Computed values

DFT-HSE06 predicts that the C–Si complex (C_Al–Si_Al) in α-Al2O3 (ground-state structure at each charge state q) (remark: the supercell may bias an open shell's anisotropy; a charge isn't stable at this strain; not checked against measurements) has a defect level E(+1/0) − Ev, (001) biaxial strain of +2% of 4.395 eV.

DFT-HSE06 predicts that the Zn–Zn complex (Zn_Ga–Zn_Ga) in wurtzite GaN (ground-state structure at each charge state q) (remark: it may have changed its form; not checked against measurements) has a defect level E(0/-1) − Ev, (001) biaxial strain of +2% of 0.253 eV.